- rhombohedral aluminum trifluoride, O-on-F substitution (O_F), Δμi = 0 for all elements, relative to the elemental phases: rev-vdW-DF2 with HSE06 band edges (remark: not checked against measurements) defect formation enthalpy with the Fermi energy at midgap 3.52 eV, stable charge state q at midgap EF -1 e
- t-zirconium oxide, Rh-on-Zr substitution (Rh_Zr), under the most favourable growth conditions for the dopant, Δμ_Rh = -0.32 eV and Δμ_Zr = -8.6 eV relative to the elemental phases: r²SCAN with HSE06 band edges (remark: not checked against measurements) defect formation enthalpy with the Fermi energy at midgap 1.73 eV
- 2H-tungsten(IV) selenide (space group P6₃/mmc), In-on-W substitution (In_W), Δμi = 0 for all elements, relative to the elemental phases: rev-vdW-DF2 with HSE06 band edges (remark: not checked against measurements) defect formation enthalpy with the Fermi energy at midgap 3.87 eV, stable charge state q at midgap EF -1 e
- monoclinic As2Se3 (space group P21/c), interstitial W, in the growth that favours it most, with chemical potentials relative to the elements of -1.38 eV for W: r²SCAN+rVV10 with HSE06 band edges (remark: a lower state may be missing; not checked against measurements) defect formation enthalpy with the Fermi energy at midgap 3.15 eV
- zinc-blende InP (space group F-43m), Ni on In's site, with the pure elements as reservoirs: HSE06 (remark: a hybrid suits this metal reservoir poorly; not checked against measurements) defect formation enthalpy with the Fermi energy at midgap 1.13 eV, stable charge state q at midgap EF -1 e, ΔEf(q = 0) with the Fermi energy at the VBM 1.50 eV, ΔEf(q = -1) with the Fermi energy at the VBM 1.84 eV
- ordered Sc₀.₁₂₅Al₀.₈₇₅N (space group Cm), P-on-N substitution (P_N), ordered-alloy cell, site 2a, Al coordination number 4, mean distance to these Al atoms 1.94 Å, with elemental reference states as the atomic chemical potentials: HSE06 (remark: not checked against measurements) defect formation enthalpy with the Fermi energy at midgap 2.85 eV, stable charge state q at midgap EF 0.00 e, ΔEf(q = +2) with the Fermi energy at the VBM 1.00 eV, ΔEf(q = +1) with the Fermi energy at the VBM 1.76 eV, ΔEf(q = 0) with the Fermi energy at the VBM 2.85 eV
- α-Si3N4 (space group P31c), interstitial Zn, with the pure elements as reservoirs: rev-vdW-DF2 with HSE06 band edges (remark: a lower state may be missing; not checked against measurements) defect formation enthalpy with the Fermi energy at midgap 3.22 eV, stable charge state q at midgap EF 1 e
- 2H-tungsten disulphide (space group P6₃/mmc), Rh-on-W substitution (Rh_W), Δμi = 0 for all elements, relative to the elemental phases: rev-vdW-DF2 with HSE06 band edges (remark: not checked against measurements) defect formation enthalpy with the Fermi energy at midgap 3.71 eV, stable charge state q at midgap EF -1 e
- gallium(III) phosphide (GaP), Hf-on-Ga substitution (Hf_Ga), Δμi = 0 for all elements, relative to the elemental phases: HSE06 (remark: a hybrid suits this metal reservoir poorly; not checked against measurements) defect formation enthalpy with the Fermi energy at midgap 0.76 eV, stable charge state q at midgap EF 1 e, ΔEf(q = +1) with the Fermi energy at the VBM -0.37 eV, ΔEf(q = 0) with the Fermi energy at the VBM 1.20 eV, ΔEf(q = -1) with the Fermi energy at the VBM 3.29 eV
- monoclinic gallia, Si interstitial defect (Siᵢ), Δμi = 0 for all elements, relative to the elemental phases: HSE06 (remark: a lower state may be missing; not checked against measurements) defect formation enthalpy with the Fermi energy at midgap -2.29 eV, stable charge state q at midgap EF 4 e, ΔEf(q = +4) with the Fermi energy at the VBM -10.74 eV
- aluminium antimonide (AlSb), O-on-Sb substitution (O_Sb), Δμi = 0 for all elements, relative to the elemental phases: HSE06 (remark: not checked against measurements) defect formation enthalpy with the Fermi energy at midgap -1.21 eV, stable charge state q at midgap EF -1 e, ΔEf(q = +1) with the Fermi energy at the VBM -1.78 eV, ΔEf(q = -1) with the Fermi energy at the VBM -0.33 eV
- cubic BAs (space group F-43m), interstitial Cl, with the pure elements as reservoirs: r²SCAN with HSE06 band edges (remark: a lower state may be missing; not checked against measurements) defect formation enthalpy with the Fermi energy at midgap 6.45 eV, stable charge state q at midgap EF 1 e
- zinc-blende AlP (space group F-43m), Ga on Al's site, with the pure elements as reservoirs: rev-vdW-DF2 with HSE06 band edges (remark: not checked against measurements) defect formation enthalpy with the Fermi energy at midgap 0.52 eV, stable charge state q at midgap EF 0.00 e
- diamond-cubic Ge (space group Fd-3m), Na on Ge's site, with the pure elements as reservoirs: r²SCAN with HSE06 band edges (remark: an unsure finite-size correction; not checked against measurements) defect formation enthalpy with the Fermi energy at midgap 2.70 eV, stable charge state q at midgap EF -1 e
- 3R-molybdenum(IV) sulfide (space group R3m), O-on-S substitution (O_S), 3a site, 3-fold coordinated by Mo, average neighbour distance 2.40 Å, with elemental reservoirs: HSE06 (remark: not checked against measurements) defect formation enthalpy with the Fermi energy at midgap -0.92 eV, stable charge state q at midgap EF 0.00 e, ΔEf(q = 0) with the Fermi energy at the VBM -0.92 eV
- indium(III) antimonide (InSb), W-on-In substitution (W_In), Δμi = 0 for all elements, relative to the elemental phases: rev-vdW-DF2 with HSE06 band edges (remark: an unsure finite-size correction; not checked against measurements) defect formation enthalpy with the Fermi energy at midgap 3.43 eV, stable charge state q at midgap EF 1 e